Simulation summary

Task: estimate the LAK result for Cd2TeO (#115) (remark: doubtful: it includes the strain energy of another functional's geometry).
Answer: alloy formation enthalpy from the F-43m parent compounds CdTe and CdO 203.5 meV atom⁻¹

Task: estimate the vdW-DF-cx result for Cd4TeO3 (P-43m) (remark: doubtful: it includes the strain energy of another functional's geometry).
Answer: alloy formation enthalpy from the F-43m parent compounds CdTe and CdO 131.6 meV atom⁻¹